First-principles data

Ga-doped polar orthorhombic ZrO2 (Pca2₁) with Ga on 6.25% of cation sites and charge-compensating vacancies on 1.56% of O sites, (111) film, equibiaxial strain 0%, one SQS realization, cell contents Zr30Ga2O63 / r²SCAN+rVV10 / Ga effective coordination number 4.9 / mean bond length around Ga 1.956 Å / Zr effective coordination number 6.6 / mean bond length around Zr 2.138 Å / O effective coordination number 3.3 / mean bond length around O 2.126 Å
zinc blende GaN co-doped with 12.5% Zn and 12.5% Zr on the cation sites, stress-free, Ga36Zn6Zr6N48 SQS supercell, one configuration / r²SCAN+rVV10 / Ga effective coordination number 4.0 / mean bond length around Ga 1.951 Å / Zr effective coordination number 4.0 / mean bond length around Zr 2.058 Å / Zn effective coordination number 4.0 / mean bond length around Zn 2.030 Å
Mg-Ti co-doped wurtzite GaN with 16.7% Mg and 16.7% Ti on the cation sites, (0001) film, equibiaxial strain -2%, one SQS realization, cell contents Ga32Mg8Ti8N48 / r²SCAN+rVV10 / Ga effective coordination number 3.9 / mean bond length around Ga 1.931 Å / Mg effective coordination number 3.9 / mean bond length around Mg 2.029 Å / Ti effective coordination number 3.9 / mean bond length around Ti 1.911 Å
La-doped wurtzite GaN with La on 8.33% of cation sites, (0001) film, equibiaxial strain +3%, one SQS realization, cell contents Ga44La4N48 / r²SCAN+rVV10 / Ga effective coordination number 3.9 / mean bond length around Ga 1.983 Å / La effective coordination number 4.2 / mean bond length around La 2.367 Å / N effective coordination number 3.8 / mean bond length around N 1.989 Å